Simulation summary

* amorphous HfO2 with 6.7 OH per nm², reaction [C5H7O2]* + HfCpCl3 → Cl* + [C5H7O2]Hf(C5H5)Cl2* (HfCpCl3 = trichloro(cyclopentadienyl)hafnium) at a full inhibitor layer of acetylacetone (enol) (bound by Hacac + OH* → C5H7O2* + H2O; 3.3 per nm²), less one molecule per cell,, 1.19 nm² cell, gas at 10 Pa: transition-state theory on optB88-vdW//r2SCAN+rVV10 (remark: not checked against measurements; a higher saddle may lie on the way; an unconfirmed saddle; one patch of a glass that a learned potential made; with estimated vibrations) log10 of the rate constant of the reaction from the adsorbed state in s⁻¹ (250 °C) 2.7
* clean (100)-oriented TiN surface, reaction [C4H3S]* + Mo(CO)6 → [C4H3S]Mo(CO)5* + CO at a full inhibitor layer of thiophene (bound by thiophene → C4H3S* + ½ H2; 3.9 per nm²), less one molecule per cell,, 1.78 nm² cell, gas at 10 Pa: transition-state theory on optB88-vdW//r2SCAN+rVV10 (remark: not checked against measurements; from a constrained structure, not a true saddle; with estimated vibrations) Arrhenius activation energy of the reaction from the adsorbed state (250 °C) 1.90 eV, log10 of the rate constant of the reaction from the adsorbed state in s⁻¹ (250 °C) -5.2, log10 of the reaction probability per collision (250 °C) -13.1
* bare (110) face of tungsten, tetrakis(dimethylamido)zirconium adsorbed on a full inhibitor layer of aniline (bound by aniline → C6H6N* + ½ H2; 2.7 per nm²), less one molecule per cell,, 1.48 nm² cell, gas at 10 Pa: transition-state theory on rev-vdW-DF2//r2SCAN+rVV10 (remark: not checked against measurements; its electronic state is in doubt; with estimated vibrations) log10 of the equilibrium fractional coverage by the intact molecule, ignoring reactions (250 °C) -7.7
* SiO2(101) (α-cristobalite, 4.9 Si-H/nm²), bis(cyclopentadienyl)ruthenium adsorbed, 1.63 nm² cell, gas at 10 Pa: transition-state theory on HSE06-D3(BJ)//r2SCAN+rVV10 (remark: not checked against measurements) log10 of the equilibrium fractional coverage by the intact molecule, ignoring reactions (250 °C) -7.6
* bare Ru(0001), reaction [C3H5O]* + Ru(tmm)(CO)3 → [C3H5O]Ru(tmm)(CO)2* + CO (Ru(tmm)(CO)3 = tricarbonyl(trimethylenemethane)ruthenium) at a full inhibitor layer of acetone (bound by acetone → C3H5O* + ½ H2; 4.4 per nm²), less one molecule per cell,, 1.57 nm² cell, gas at 10 Pa: transition-state theory on optB88-vdW//r2SCAN+rVV10 (remark: not checked against measurements; a lower path may exist; from a constrained structure, not a true saddle; the top may be a constrained point on the way into the layer; with estimated vibrations) log10 of the rate constant of the reaction from the adsorbed state in s⁻¹ (250 °C) 8.1